* hydroxylated α-Al2O3(0001), with 5.1 terminal OH and 5.1 bridging OH per nm², surface Al atom (bonded to 3 O, and to F of the adsorbate; 1.7 Å below the adsorbate-free surface's top heavy atom) beside reacted HF (split into F (on Al) and H2O (with OH from the slab, with no bond to the surface)), coverage 0.73 per nm²: r²SCAN on r²SCAN+rVV10 geometries (remark: other products may be lower) initial-state Bader charge of Al (no core hole) 2.49 e, Bader charge on Al in the core-hole state, including the charge of the hole 3.00 e